Computed values

formula  case  method  remark  defect-induced shift of the same atom's O K-edge onset [eV]  shift of the intensity-weighted mean energy of the O K-edge absorption vs. the same atom with the defect absent [eV]
low-density amorphous InGaZnO4 (5.24 g/cm³)  O atom (of a hydroxyl; neighbours Zn at 2.12 Å (which has 4 O), In at 2.29 Å (5 O), In at 2.60 Å (6 O); H at 0.986 Å; 0.99 Å from the defect) at interstitial H (charge +1; as a hydroxyl; nearest metals Zn at 2.6 Å, Zn at 2.6 Å, In at 2.8 Å, In at 2.9 Å and Ga at 3.2 Å)  r²SCAN with half a core hole  such values missed their lab check; a learned potential made the glass  1.42  1.17